DFT results

[LAK on r2SCAN geometries] In-Ga-Zn oxide (amorphous, 10:1:1 metal atomic ratio), nearest metal to an H on metal at interstitial H (charge -1) (remark: such values missed their lab check, which had only other elements; a learned potential made the glass; some sites aren't minima in HSE06; some sites include a lasting rearrangement of the glass; most sites probably have a lower form): mean absolute nuclear quadrupole coupling constant C_Q of indium-115 across 24 sites where that atom is indium = 257 MHz, ¹¹⁵In nuclear quadrupole coupling constant C_Q (absolute value, minimum over 24 indium sites) = 146 MHz, highest absolute value of C_Q(¹¹⁵In) across 24 sites occupied by indium = 379 MHz, 1σ width of the distribution of indium-115 quadrupolar coupling (C_Q) magnitudes over 24 In sites = 59 MHz, size of the quadrupole coupling C_Q of ¹¹⁵In, mean over the 10 sites where it's bonded to 4 O and 1 H = 281 MHz, size of the quadrupole coupling C_Q of ¹¹⁵In, mean over the 14 sites where it's bonded to 5 O and 1 H = 240 MHz